Compound  Space group  Functional  Result
LaPbSbO6  P312  BLYP  Voigt–Reuss–Hill shear modulus 45.02 GPa; VRH Young's modulus 118.3 GPa; single-crystal elastic constant C11 191.5 GPa; single-crystal elastic constant C12 98.43 GPa; single-crystal elastic constant C13 70.72 GPa
Zn2Hg2SeTe3  P3m1  PBEsol  Voigt–Reuss–Hill shear modulus 17.62 GPa; VRH Young's modulus 47.01 GPa; single-crystal elastic constant C11 70.34 GPa; single-crystal elastic constant C12 37.25 GPa; single-crystal elastic constant C13 30.41 GPa; single-crystal elastic constant C33 89.46 GPa
CuInS2  R3m  PBEsol  Voigt–Reuss–Hill shear modulus 22.64 GPa; VRH Young's modulus 61.39 GPa; energy per atom referenced to the I-42d structure 63.97 meV/atom; Poisson's ratio from the Hill-averaged bulk and shear moduli 0.356; longitudinal sound speed in the polycrystalline material 4.565 km/s; aggregate shear-wave velocity VS 2.161 km/s
W5NbAl2  P-4m2  PET-OMAD-S (machine-learned potential)  Voigt–Reuss–Hill shear modulus 116.0 GPa; VRH Young's modulus 297.6 GPa; single-crystal elastic constant C11 445.9 GPa; single-crystal elastic constant C12 121.9 GPa; single-crystal elastic constant C13 124.3 GPa; single-crystal elastic constant C33 426.3 GPa
BeAg2HfTe3Se  P1  PET-OMAD-S (machine-learned potential)  Voigt–Reuss–Hill shear modulus 10.48 GPa; VRH Young's modulus 29.38 GPa; Poisson's ratio from the Hill-averaged bulk and shear moduli 0.402; longitudinal sound speed in the polycrystalline material 3.137 km/s; aggregate shear-wave velocity VS 1.272 km/s; Debye temperature ΘD from the average sound velocity 141.7 K
InTaO4  Cmmm  r2SCAN  Voigt–Reuss–Hill shear modulus 85.53 GPa; VRH Young's modulus 224.4 GPa; Poisson's ratio from the Hill-averaged bulk and shear moduli 0.312; longitudinal sound speed in the polycrystalline material 6.248 km/s; aggregate shear-wave velocity VS 3.266 km/s
LiMgBO3  P-1  MACE-MPA-0+D3(BJ) (machine-learned potential)  Voigt–Reuss–Hill shear modulus 48.65 GPa; VRH Young's modulus 125.0 GPa; Poisson's ratio from the Hill-averaged bulk and shear moduli 0.284; longitudinal sound speed in the polycrystalline material 7.893 km/s; aggregate shear-wave velocity VS 4.334 km/s; Debye temperature ΘD from the average sound velocity 676.3 K
Ge2PtS6  C2/m  r2SCAN+rVV10  Voigt–Reuss–Hill shear modulus 29.01 GPa; VRH Young's modulus 71.13 GPa; Poisson's ratio from the Hill-averaged bulk and shear moduli 0.226
AgAlTe2  P-4m2  PET-OMAD-S (machine-learned potential)  Voigt–Reuss–Hill shear modulus 16.33 GPa; VRH Young's modulus 44.03 GPa; single-crystal elastic constant C11 74.50 GPa; single-crystal elastic constant C12 26.75 GPa; single-crystal elastic constant C13 42.37 GPa; single-crystal elastic constant C33 63.87 GPa
ZnAlAsS  R3m  PET-MAD-S 1.6 (machine-learned potential)  Voigt–Reuss–Hill shear modulus 37.53 GPa; VRH Young's modulus 95.11 GPa; single-crystal elastic constant C11 124.0 GPa; single-crystal elastic constant C12 42.32 GPa; single-crystal elastic constant C13 35.87 GPa; single-crystal elastic constant C33 136.6 GPa
AlGa3N2P2  P3m1  HSE06  Voigt–Reuss–Hill shear modulus 64.74 GPa; VRH Young's modulus 164.2 GPa; single-crystal elastic constant C11 200.0 GPa; single-crystal elastic constant C12 68.23 GPa; single-crystal elastic constant C13 65.79 GPa; single-crystal elastic constant C33 269.8 GPa
ZrTi2NbGe2  P4mm  PET-OMat-S (machine-learned potential)  Voigt–Reuss–Hill shear modulus 58.42 GPa; VRH Young's modulus 153.3 GPa; single-crystal elastic constant C11 171.5 GPa; single-crystal elastic constant C12 139.0 GPa; single-crystal elastic constant C13 83.64 GPa; single-crystal elastic constant C33 270.6 GPa